When wurtzite AlN in which Ca replaces 6.25% of the cations and 2.08% of the N sites are left vacant for charge compensation (σ = 0, single SQS configuration, Al45Ca3N47) is calculated with r2SCAN+rVV10 (remark: this method missed its lab check), the optical permittivity perpendicular to c is 4.39 and the optical permittivity along c is 4.60.